DFT results

Within r2SCAN+rVV10, vanadium(IV) telluride (P63/mmc, no. 194) is found to have a spontaneous magnetization of 0.014 T and a spin polarization P at the Fermi energy of -8 %.